DFT results

Compound, Symmetry, Theory, Isotropic shear modulus [GPa], Isotropic Young's modulus [GPa], Isotropic Poisson's ratio, Elastic constant C11 [GPa], Elastic constant C12 [GPa], Elastic constant C13 [GPa]
C14 TiCr2, P63/mmc, PBE+D3, 77.1, 206, 0.337, 337, 148, 155
NaMnF3, Pnma, rev-vdW-DF2, 26.2, 69.0, 0.318, 116, 42.9, 52.5